Relaxed structures from a DFT study of CH3OH adsorbed on Mo(110) precovered with 7.1 CO per nm²

They can include metastable forms and reference structures, such as a clean host or a free molecule. Learned potentials proposed many of the starting structures, and made any amorphous part.

A slab (C9H4Mo64O9), relaxed in rev-vdW-DF2 with the first 32 atoms held:
86
Lattice="10.9074 0 0 -3.6358 10.2836 0 0 0 25" pbc="T T F"
Mo 0 0 6
Mo 2.727 0 6
Mo 5.454 0 6
Mo 8.181 0 6
Mo -0.909 2.571 6
Mo 1.818 2.571 6
Mo 4.545 2.571 6
Mo 7.272 2.571 6
Mo -1.818 5.142 6
Mo 0.909 5.142 6
Mo 3.636 5.142 6
Mo 6.363 5.142 6
Mo -2.727 7.713 6
Mo 0 7.713 6
Mo 2.727 7.713 6
Mo 5.454 7.713 6
Mo 0.909 1.285 8.226
Mo 3.636 1.285 8.226
Mo 6.363 1.285 8.226
Mo 9.089 1.285 8.226
Mo 0 3.856 8.226
Mo 2.727 3.856 8.226
Mo 5.454 3.856 8.226
Mo 8.181 3.856 8.226
Mo -0.909 6.427 8.226
Mo 1.818 6.427 8.226
Mo 4.545 6.427 8.226
Mo 7.272 6.427 8.226
Mo -1.818 8.998 8.226
Mo 0.909 8.998 8.226
Mo 3.636 8.998 8.226
Mo 6.363 8.998 8.226
Mo 2.733 0.022 10.437
Mo 7.287 2.597 10.441
Mo 0.89 5.122 10.418
Mo 6.37 5.139 10.433
Mo -2.73 7.719 10.421
Mo 2.749 7.735 10.425
Mo 8.188 0.015 10.515
Mo 1.831 2.566 10.47
Mo 4.575 2.562 10.457
Mo 9.987 2.56 10.452
Mo 3.633 5.141 10.514
Mo -1.819 5.155 10.479
Mo 0.007 7.7 10.504
Mo 5.464 7.701 10.475
Mo 1.79 10.272 10.45
Mo 7.255 10.269 10.491
Mo 0.881 1.336 12.565
Mo 8.185 3.847 12.611
Mo -0.008 3.865 12.61
Mo 2.745 3.854 12.605
Mo -0.943 6.445 12.63
Mo 4.554 6.42 12.615
Mo 3.629 8.937 12.595
Mo 0.914 9.018 12.629
Mo 3.63 1.264 12.722
Mo 9.052 1.263 12.685
Mo 5.462 3.839 12.716
Mo 7.265 6.453 12.658
Mo -1.812 8.977 12.653
Mo 6.397 9.024 12.699
Mo 6.366 1.264 12.783
Mo 1.794 6.404 12.775
C 0.845 5.281 14.146
C 2.35 1.447 14.241
C 7.287 2.421 14.205
C 2.857 7.398 14.201
C 5.451 0.285 14.311
C 4.524 4.326 14.442
C -1.335 8.383 14.533
O 9.735 0.102 14.643
C 6.697 6.835 14.566
H 10.633 0.432 14.897
O 1.416 1.455 15.017
O 0.331 4.609 15.017
O 7.663 2.849 15.263
O 3.267 7.764 15.263
O 1.548 10.161 15.395
O 4.118 4.522 15.522
O -1.106 8.094 15.639
H 4.298 9.951 15.592
O 6.441 7.024 15.688
C 5.318 10.2 15.891
H 8.976 0.862 16.444
H 5.768 9.374 16.452

A slab (C9H4Mo64O9), relaxed in rev-vdW-DF2 with the first 32 atoms held:
86
Lattice="10.9074 0 0 -3.6358 10.2836 0 0 0 25" pbc="T T F"
Mo 0 0 6
Mo 2.727 0 6
Mo 5.454 0 6
Mo 8.181 0 6
Mo -0.909 2.571 6
Mo 1.818 2.571 6
Mo 4.545 2.571 6
Mo 7.272 2.571 6
Mo -1.818 5.142 6
Mo 0.909 5.142 6
Mo 3.636 5.142 6
Mo 6.363 5.142 6
Mo -2.727 7.713 6
Mo 0 7.713 6
Mo 2.727 7.713 6
Mo 5.454 7.713 6
Mo 0.909 1.285 8.226
Mo 3.636 1.285 8.226
Mo 6.363 1.285 8.226
Mo 9.089 1.285 8.226
Mo 0 3.856 8.226
Mo 2.727 3.856 8.226
Mo 5.454 3.856 8.226
Mo 8.181 3.856 8.226
Mo -0.909 6.427 8.226
Mo 1.818 6.427 8.226
Mo 4.545 6.427 8.226
Mo 7.272 6.427 8.226
Mo -1.818 8.998 8.226
Mo 0.909 8.998 8.226
Mo 3.636 8.998 8.226
Mo 6.363 8.998 8.226
Mo -0.903 2.555 10.447
Mo 7.305 2.587 10.44
Mo 0.904 5.126 10.422
Mo 6.348 5.122 10.435
Mo -2.7 7.737 10.425
Mo 2.749 7.736 10.436
Mo 1.794 10.256 10.433
Mo 2.712 0.019 10.479
Mo 8.163 0.006 10.478
Mo 10.882 0.004 10.48
Mo 1.789 2.559 10.465
Mo 4.535 2.568 10.507
Mo -1.818 5.153 10.495
Mo 3.618 5.177 10.478
Mo 0.019 7.693 10.503
Mo 5.471 7.697 10.486
Mo 3.61 1.297 12.596
Mo -0.017 3.843 12.604
Mo 8.191 3.822 12.619
Mo 5.464 3.89 12.613
Mo -0.893 6.433 12.638
Mo 4.549 6.454 12.62
Mo -1.829 9.007 12.587
Mo 0.898 9.026 12.622
Mo 3.634 8.968 12.612
Mo 6.363 8.976 12.618
Mo 9.075 1.22 12.687
Mo 2.761 3.88 12.693
Mo 7.285 6.415 12.736
Mo 0.923 1.32 12.753
Mo 6.342 1.299 12.775
Mo 1.81 6.414 12.824
C 0.956 5.135 14.123
C 5.282 0.323 14.206
C -2.549 7.425 14.176
C 2.83 7.474 14.225
C 7.272 2.359 14.25
C 6.246 5.623 14.296
C 9.448 0.245 14.422
C 3.639 3.26 14.391
O 1.059 1.614 14.938
O 0.465 4.395 14.985
H 0.935 2.557 15.201
O 3.281 7.936 15.231
O 1.208 10.181 15.235
O 7.61 2.841 15.286
O -2.214 7.774 15.272
O 5.869 5.37 15.387
O 3.965 3.001 15.489
O 5.937 10.072 15.496
H -2.193 10.048 15.775
C 1.501 0.814 16.074
H 2.535 1.083 16.331
H 0.822 0.997 16.916

A slab (C9H4Mo64O9), relaxed in rev-vdW-DF2 with the first 32 atoms held:
86
Lattice="10.9074 0 0 -3.6358 10.2836 0 0 0 25" pbc="T T F"
Mo 0 0 6
Mo 2.727 0 6
Mo 5.454 0 6
Mo 8.181 0 6
Mo -0.909 2.571 6
Mo 1.818 2.571 6
Mo 4.545 2.571 6
Mo 7.272 2.571 6
Mo -1.818 5.142 6
Mo 0.909 5.142 6
Mo 3.636 5.142 6
Mo 6.363 5.142 6
Mo -2.727 7.713 6
Mo 0 7.713 6
Mo 2.727 7.713 6
Mo 5.454 7.713 6
Mo 0.909 1.285 8.226
Mo 3.636 1.285 8.226
Mo 6.363 1.285 8.226
Mo 9.089 1.285 8.226
Mo 0 3.856 8.226
Mo 2.727 3.856 8.226
Mo 5.454 3.856 8.226
Mo 8.181 3.856 8.226
Mo -0.909 6.427 8.226
Mo 1.818 6.427 8.226
Mo 4.545 6.427 8.226
Mo 7.272 6.427 8.226
Mo -1.818 8.998 8.226
Mo 0.909 8.998 8.226
Mo 3.636 8.998 8.226
Mo 6.363 8.998 8.226
Mo 1.81 2.588 10.424
Mo 7.3 2.588 10.427
Mo 0.901 5.115 10.429
Mo -2.726 7.722 10.432
Mo 2.746 7.734 10.428
Mo 1.796 10.26 10.432
Mo 2.729 0.029 10.455
Mo 8.184 0.017 10.505
Mo 4.551 2.578 10.505
Mo 10.001 2.552 10.466
Mo 6.363 5.129 10.451
Mo -1.816 5.15 10.479
Mo 3.628 5.17 10.491
Mo 0 7.701 10.508
Mo 5.462 7.699 10.476
Mo 7.249 10.262 10.475
Mo 0.931 1.339 12.638
Mo 3.621 1.294 12.617
Mo 8.184 3.836 12.604
Mo 5.476 3.853 12.613
Mo -0.943 6.438 12.616
Mo 4.552 6.427 12.621
Mo 3.624 8.944 12.588
Mo 0.905 9.035 12.631
Mo 9.068 1.253 12.682
Mo 0.007 3.845 12.652
Mo 2.763 3.885 12.702
Mo 7.249 6.443 12.663
Mo -1.826 9.007 12.684
Mo 6.374 9.009 12.683
Mo 6.353 1.271 12.757
Mo 1.803 6.426 12.794
C 0.823 5.31 14.142
C 7.267 2.428 14.167
C 2.787 7.473 14.227
C 5.363 0.329 14.259
C 3.757 3.525 14.426
C -1.184 8.224 14.435
C 1.684 1.033 14.493
C 6.448 6.872 14.469
O 9.638 0.056 14.633
H 10.561 0.35 14.823
O 0.213 4.657 14.971
O 7.63 2.926 15.201
O 3.152 7.866 15.295
O 1.383 10.252 15.34
O 4.196 3.378 15.502
O -0.919 7.873 15.52
O 2.015 0.957 15.617
O 6.108 7.061 15.574
H 4.215 9.998 15.643
C 5.247 10.238 15.905
H 8.943 0.926 16.408
H 5.691 9.431 16.497

A slab (C9H4Mo64O9), relaxed in rev-vdW-DF2 with the first 32 atoms held:
86
Lattice="10.9074 0 0 -3.6358 10.2836 0 0 0 25" pbc="T T F"
Mo 0 0 6
Mo 2.727 0 6
Mo 5.454 0 6
Mo 8.181 0 6
Mo -0.909 2.571 6
Mo 1.818 2.571 6
Mo 4.545 2.571 6
Mo 7.272 2.571 6
Mo -1.818 5.142 6
Mo 0.909 5.142 6
Mo 3.636 5.142 6
Mo 6.363 5.142 6
Mo -2.727 7.713 6
Mo 0 7.713 6
Mo 2.727 7.713 6
Mo 5.454 7.713 6
Mo 0.909 1.285 8.226
Mo 3.636 1.285 8.226
Mo 6.363 1.285 8.226
Mo 9.089 1.285 8.226
Mo 0 3.856 8.226
Mo 2.727 3.856 8.226
Mo 5.454 3.856 8.226
Mo 8.181 3.856 8.226
Mo -0.909 6.427 8.226
Mo 1.818 6.427 8.226
Mo 4.545 6.427 8.226
Mo 7.272 6.427 8.226
Mo -1.818 8.998 8.226
Mo 0.909 8.998 8.226
Mo 3.636 8.998 8.226
Mo 6.363 8.998 8.226
Mo 2.733 0.022 10.436
Mo 7.286 2.596 10.441
Mo 0.889 5.122 10.418
Mo 6.37 5.139 10.433
Mo -2.73 7.718 10.422
Mo 2.749 7.735 10.425
Mo 1.79 10.271 10.45
Mo 8.187 0.015 10.515
Mo 1.831 2.565 10.47
Mo 4.575 2.562 10.458
Mo 9.987 2.559 10.452
Mo 3.633 5.141 10.514
Mo -1.82 5.154 10.48
Mo 0.006 7.699 10.504
Mo 5.464 7.7 10.475
Mo 7.255 10.269 10.491
Mo 0.88 1.335 12.565
Mo 8.184 3.845 12.612
Mo -0.008 3.863 12.61
Mo 2.744 3.853 12.605
Mo -0.944 6.444 12.63
Mo 4.553 6.42 12.615
Mo 3.628 8.936 12.594
Mo 0.913 9.017 12.629
Mo 3.628 1.26 12.722
Mo 9.051 1.262 12.685
Mo 5.461 3.836 12.716
Mo 7.264 6.452 12.66
Mo -1.814 8.974 12.652
Mo 6.396 9.023 12.698
Mo 6.366 1.264 12.784
Mo 1.793 6.403 12.775
C 0.842 5.282 14.146
C 2.349 1.438 14.241
C 7.281 2.423 14.206
C 2.856 7.396 14.202
C 5.452 0.277 14.309
C 4.517 4.31 14.442
C -1.367 8.37 14.538
O 9.734 0.104 14.643
C 6.657 6.848 14.551
H 10.632 0.435 14.897
O 1.418 1.449 15.02
O 0.328 4.61 15.017
O 7.662 2.859 15.259
O 3.258 7.758 15.269
O 1.548 10.151 15.392
O 4.109 4.501 15.522
O -1.154 8.076 15.646
H 4.31 9.905 15.592
O 6.386 7.042 15.67
C 5.317 10.202 15.891
H 8.936 0.876 16.423
H 5.795 9.406 16.472

A slab (C9H4Mo64O9), relaxed in rev-vdW-DF2 with the first 32 atoms held:
86
Lattice="10.9074 0 0 -3.6358 10.2836 0 0 0 25" pbc="T T F"
Mo 0 0 6
Mo 2.727 0 6
Mo 5.454 0 6
Mo 8.181 0 6
Mo -0.909 2.571 6
Mo 1.818 2.571 6
Mo 4.545 2.571 6
Mo 7.272 2.571 6
Mo -1.818 5.142 6
Mo 0.909 5.142 6
Mo 3.636 5.142 6
Mo 6.363 5.142 6
Mo -2.727 7.713 6
Mo 0 7.713 6
Mo 2.727 7.713 6
Mo 5.454 7.713 6
Mo 0.909 1.285 8.226
Mo 3.636 1.285 8.226
Mo 6.363 1.285 8.226
Mo 9.089 1.285 8.226
Mo 0 3.856 8.226
Mo 2.727 3.856 8.226
Mo 5.454 3.856 8.226
Mo 8.181 3.856 8.226
Mo -0.909 6.427 8.226
Mo 1.818 6.427 8.226
Mo 4.545 6.427 8.226
Mo 7.272 6.427 8.226
Mo -1.818 8.998 8.226
Mo 0.909 8.998 8.226
Mo 3.636 8.998 8.226
Mo 6.363 8.998 8.226
Mo 1.811 2.581 10.429
Mo 7.293 2.596 10.428
Mo 0.899 5.117 10.437
Mo 6.348 5.122 10.442
Mo -2.714 7.748 10.44
Mo 2.752 7.73 10.44
Mo 1.801 10.26 10.429
Mo 7.251 10.278 10.442
Mo 2.724 0.018 10.467
Mo 8.189 0.004 10.508
Mo 4.543 2.566 10.514
Mo 10.003 2.553 10.474
Mo -1.817 5.152 10.481
Mo 3.625 5.17 10.48
Mo 0.016 7.696 10.492
Mo 5.467 7.702 10.488
Mo 3.615 1.285 12.603
Mo 9.117 1.253 12.613
Mo 8.193 3.828 12.614
Mo -0.003 3.854 12.621
Mo 5.446 3.88 12.623
Mo 4.537 6.427 12.634
Mo -1.828 9.005 12.593
Mo 0.897 9.026 12.621
Mo 3.657 8.96 12.615
Mo 0.883 1.29 12.673
Mo 2.733 3.861 12.709
Mo -0.917 6.445 12.654
Mo 7.259 6.403 12.678
Mo 6.37 1.285 12.768
Mo 1.806 6.431 12.791
Mo 6.339 9.016 12.774
C -2.415 7.411 14.109
C 5.327 0.294 14.205
C 7.397 2.303 14.187
C 0.852 5.337 14.22
C 2.82 7.444 14.232
C 6.269 5.618 14.268
C 3.574 3.263 14.445
C 1.496 0.787 14.537
O 6.249 8.998 14.956
O 7.856 2.788 15.185
O 0.401 4.825 15.204
O 1.277 10.14 15.237
O -2.378 7.686 15.297
O 3.23 7.868 15.27
O 5.924 5.346 15.367
H 7.046 8.545 15.357
O 3.915 3.006 15.533
O 1.756 0.555 15.649
H 9.789 0.683 15.691
H 4.621 10.007 15.738
C 5.706 9.978 15.881
H 5.934 9.654 16.904
